First-principles data

When zinc hexathiohypodiphosphate (Zn2P2S6) (C2/m) is calculated with r²SCAN+rVV10, the formation energy from the elements is -0.53 eV per atom. When thortveitite (scandium pyrosilicate) is calculated with r2SCAN, the formation energy from the elements is -3.44 eV per atom.